Calculated properties

TASK gives a Si vacancy with 2 N in place of 2 C beside it near the interface of nitrided SiO2 on the polar faces of 4H-SiC (3.2 Å from interface 1 into the 4H-SiC, Si-face (0001) 4H-SiC in contact with nitrided SiO₂) (remark: one site in one model; the same calculation in HSE06 missed its lab check) a (-1/-2) charge transition level above the VBM of 4H-SiC of 1.80 eV.